PBEsol run on Sc₂TaVO₈ (space group I4̄), (001)-plane biaxial strain: -2% finished: reciprocal of the direction-averaged inverse hole effective mass = 1.959 m_0, strain energy per atom = 11.28 meV per atom, mean in-plane stress (negative in compression) = -8.815 GPa
PBEsol run on ordered Sn₀.₅Si₀.₅C (space group P3m1), ordered, space group P3m1, 38% unlike pairs finished: reciprocal of the direction-averaged inverse hole effective mass = 0.553 m_0
WC run on ScIn₃O₆ (space group R3) (remark: doubtful) finished: reciprocal of the direction-averaged inverse hole effective mass = 1.950 m_0
PBE+D3(BJ) run on LaLiH₂F₂ (space group R3m) (remark: doubtful) finished: reciprocal of the direction-averaged inverse hole effective mass = 0.451 m_0
optB88-vdW run on Nb2O5 (space group P21/m), +2.4% uniaxial strain along [100] finished: reciprocal of the direction-averaged inverse hole effective mass = 2.325 m_0
PBEsol run on Cu3TaAs2I2 (space group Cmm2), +1.5% biaxial strain in the (010) plane, other dimensions held finished: reciprocal of the direction-averaged inverse hole effective mass = 0.430 m_0, strain energy per atom = 2.684 meV per atom, mean in-plane stress (negative in compression) = 1.252 GPa
r²SCAN+rVV10 run on Li₄VCO₆ (space group C2) (remark: doubtful) finished: reciprocal of the direction-averaged inverse hole effective mass = 8.786 m_0
LDA run on ordered AlAs₀.₈₇₅Sb₀.₁₂₅ (space group Pm), -2.4% uniaxial strain parallel to [010] (remark: doubtful) finished: reciprocal of the direction-averaged inverse hole effective mass = 0.282 m_0